Task: estimate the transition-state theory on optB88-vdW//r2SCAN+rVV10 result for (cyclopentadienyl)tris(dimethylamido)zirconium adsorbed on a-Si3N4 with 4.3 NH2/nm² and 4.3 NH/nm² (1.16 nm² surface unit cell, gas-phase pressure of 10 Pa) (remark: not checked against measurements; one patch of a glass that a learned potential made; the slab has a lower form).
Answer: base-10 logarithm of the equilibrium fractional coverage of the intact adsorbate at 250 °C, without reactions -3.5

Task: estimate the transition-state theory on ωB97M-V//r2SCAN+rVV10 result for bis(cyclopentadienyl)dihydridomolybdenum adsorbed on a full inhibitor layer of bis(dimethylamino)dimethylsilane (bound by SiMe2(NMe2)2 + H* → SiC4H12N* + C2H7N; 2.1 per nm²) on amorphous SiO2 with 4.1 OH per 100 Å² of surface (1.45 nm² surface unit cell, gas-phase pressure of 10 Pa) (remark: not checked against measurements; one patch of a glass that a learned potential made; the slab has a lower form; with estimated vibrations).
Answer: base-10 logarithm of the equilibrium fractional coverage of the intact adsorbate at 250 °C, without reactions -5.2

Q: What does transition-state theory on rev-vdW-DF2//r2SCAN+rVV10 give for (cyclopentadienyl)tris(dimethylamido)hafnium adsorbed on a full inhibitor layer of trichloro(propyl)silane (bound by Si(nPr)Cl3 → SiC3H7* + 3 Cl*; 1.3 per nm²) on bare W(110) (1.48 nm² cell, gas at 10 Pa) (remark: not checked against measurements; the inhibitors move aside, over an unknown barrier; with estimated vibrations)?
A: The base-10 logarithm of the equilibrium fractional coverage of the intact adsorbate at 250 °C, without reactions is -11.3.

Q: What does transition-state theory on optB88-vdW//r2SCAN+rVV10 give for HfCl4 adsorbed on a full inhibitor layer of 2,2,6,6-tetramethyl-3,5-heptanedione (enol) (bound by Hthd → C11H19O2* + ½ H2; 1.9 per nm²) on clean Ru(0001) (1.57 nm² surface unit cell, gas-phase pressure of 10 Pa) (remark: not checked against measurements; with estimated vibrations)?
A: The base-10 logarithm of the equilibrium fractional coverage of the intact adsorbate at 250 °C, without reactions is -7.4.

Q: What does transition-state theory on r2SCAN+rVV10 give for tetrakis(tert-butoxo)hafnium adsorbed on a full inhibitor layer of butylphosphonic acid (bound by BuPO3H2 + OH* → PC4H10O3* + H2O; 3.3 per nm²), less one molecule per cell, on amorphous HfO2 with 6.7 OH per 100 Å² of surface (1.19 nm² surface unit cell, gas-phase pressure of 10 Pa) (remark: not checked against measurements; crowded by its periodic images; one patch of a glass that a learned potential made; with estimated vibrations)?
A: The base-10 logarithm of the equilibrium fractional coverage of the intact adsorbate at 250 °C, without reactions is -5.7.

Q: What does transition-state theory on r2SCAN+rVV10 give for MoO2Cl2 adsorbed on a full inhibitor layer of benzotriazole (bound by benzotriazole → C6H4N3* + ½ H2; 5.0 per nm²), less one molecule per cell, on pristine (100) surface of TiN (1.78 nm² surface unit cell, gas-phase pressure of 10 Pa) (remark: not checked against measurements; it binds more strongly between the inhibitors; its electronic state is in doubt; with estimated vibrations)?
A: The base-10 logarithm of the equilibrium fractional coverage of the intact adsorbate at 400 °C, without reactions is -10.1.